{"formula": "Co7O20Te3", "sg": "P2/m", "xc": "r²SCAN+U", "shear modulus [GPa]": 119, "Young's modulus [GPa]": 300}
{"formula": "Hf2Te2TiV", "sg": "P4mm", "xc": "r²SCAN+D4", "shear modulus [GPa]": 35, "Young's modulus [GPa]": 86}
{"formula": "Pb4O3I2", "sg": "Pbam", "xc": "r²SCAN+rVV10", "shear modulus [GPa]": 10, "Young's modulus [GPa]": 26}
{"formula": "Al3BBeNiO8", "sg": "Pmc21", "xc": "r²SCAN+U", "shear modulus [GPa]": 142, "Young's modulus [GPa]": 351}
{"formula": "CuMgPt2", "sg": "P4/mmm", "xc": "DFT-r2SCAN", "shear modulus [GPa]": 70, "Young's modulus [GPa]": 185}
{"formula": "Ba5Ga2O5Pt2", "sg": "I4/mmm", "xc": "DFT-PBEsol", "shear modulus [GPa]": 39, "Young's modulus [GPa]": 103}
{"formula": "cubic Laves phase Al2Y", "xc": "DFT-PBEsol", "shear modulus [GPa]": 65, "Young's modulus [GPa]": 155}
{"formula": "C6Hf5O2Ta2", "sg": "R-3m", "xc": "DFT-r2SCAN", "shear modulus [GPa]": 121, "Young's modulus [GPa]": 283}